DFT results

G0W0@r2SCAN (with r2SCAN's spin-orbit coupling added) predicts that HfS3 (hafnium sulfide) (P21/m) has a theoretical G0W0+SOC direct band gap of 2.38 eV and a theoretical difference between the direct and fundamental band gaps (G0W0+SOC) of 0.03 eV.